Calculated properties

| crystal | symmetry | system | theory | calculated energy gap [eV] | lab value |
|---|---|---|---|---|---|
| trigonal BaGe<sub>2</sub>Te<sub>3</sub> | P-3m1 | - | hybrid DFT (HSE06) | 1.34 | - |
| LiAgPb2Te2F2 | P-4m2 | - | DFT (LDA) | 0.69 | - |
| NiGeO3 | R-3 | R-3 order with 25% unlike pairs | N12 | 1.13 | - |
| orthorhombic GaAl<sub>4</sub>AsSb<sub>4</sub> | Imm2 | - | PBEsol+D3(BJ) | 0.58 | - |
| Ca2ZrS2Se2 | I4/mmm | - | hybrid DFT (HSE06) | 0.59 | - |
| tetragonal CsBe<sub>4</sub>P<sub>3</sub> | P4/mmm | - | hybrid DFT (HSE06) | 1.47 | - |
| orthorhombic CdSn<sub>2</sub>Se<sub>2</sub>Te | Fmm2 | at the lattice parameters of GeSn<sub>2</sub>Se<sub>2</sub>Te | DFT (r2SCAN) | 0.00 | - |
| monoclinic CsK<sub>2</sub>TlCl<sub>4</sub> | P2/m | biaxial ε<sub>∥</sub> = +1.5%, (010) plane | PBEsol0 | 5.60 | - |
| hexagonal Ni<sub>3</sub>C | P6<sub>3</sub>22 | biaxial ε<sub>∥</sub> = +0.75%, (10-10) plane | hybrid DFT (HSE06) | 0.00 | - |
| alpha-Ti<sub>3</sub>C<sub>2</sub>Si | - | biaxial ε<sub>∥</sub> = +2%, (10-10) plane | DFT (PBEsol) | 0.00 | unstrained Ti3C2Si (P63/mmc): band gap = 0 eV (a metal, no gap) |
| PtC2O4 | P21/c | - | GW (G0W0@HSE06) | 4.22 | - |
| monoclinic Ca<sub>2</sub>RuIrO<sub>6</sub> | C2/m | - | vdW-DF-cx | 0.00 | - |
| tetragonal PbHfN<sub>2</sub> | P4/nmm | - | MS2 | 0.59 | - |
| CdI2-type SiS<sub>2</sub> | - | +6.75% [0001]/[11-20] shear strain | r2SCANh | 2.22 | - |
| MgCd3Ga5 | Fmm2 | +2.4% shear strain between [100] and [001] | hybrid DFT (HSE06) | 0.00 | - |
| Zn2BeCd3Se6 | P3m1 | - | B3LYP | 2.04 | - |
| orthorhombic C<sub>10</sub>H<sub>6</sub>N<sub>4</sub>O<sub>4</sub> | Fmmm | - | HSE06+D3(BJ) | 2.99 | - |
| trigonal Ga<sub>5</sub>Al<sub>3</sub>Se<sub>7</sub>S | P3m1 | 1 GPa | HSE06+D3 | 1.70 | - |
| hexagonal Ti<sub>3</sub>Co<sub>2</sub>Au<sub>3</sub> | P-62m | 4 GPa | SCAN | 0.00 | - |
| trigonal CSi<sub>5</sub> | P3m1 | - | LAK | 0.00 | - |
| orthorhombic MnAu<sub>5</sub> | Cmmm | - | LAK | 0.00 | - |
| Sc5Co4Sb | P4/mmm | spins alternating (110) planes | hybrid DFT (HSE06) | 0.00 | - |
| orthorhombic Ba<sub>2</sub>Sc<sub>2</sub>S<sub>5</sub> | Ima2 | at the lattice parameters of Ba<sub>2</sub>Lu<sub>2</sub>S<sub>5</sub> | BLYP | 1.54 | - |
| tetragonal Co<sub>2</sub>PdNi<sub>9</sub> | P4/mmm | - | PBEsol+DMFT | 0.00 | - |